An added Al atom (bonded to 5 O at 1.84 to 1.91 Å; 0.3 Å into the amorphous In2O3 from the interface) at Al on In's site with added H (charge +1; 1.0 Å into the amorphous HfO2 from the interface) in a stack of amorphous HfO2 on amorphous In2O3 was studied in PBEsol ΔSCF on HSE06 geometries (remark: atoms' shifts narrowly missed their lab check; one small model of the interface), where its Al 2p BE vs. amorphous In2O3 VBM (calibrated to one measured line) equals 72.72 eV.

Within r²SCAN ΔSCF, an Al atom (bonded to 5 O at 1.80 to 1.99 Å; 5.0 Å into the amorphous Al2O3 from the electrode's outer plane) in a stack of a-Al2O3 with Mo(110) top and bottom electrodes (remark: atoms' shifts narrowly missed their lab check; one small model of the interface; the stack has a lower, rebuilt form; the oxide's binding energies are probably too high) is found to have an Al 2p core-electron binding energy (CEBE) from the Fermi level, with one-line calibration to experiment of 75.49 eV.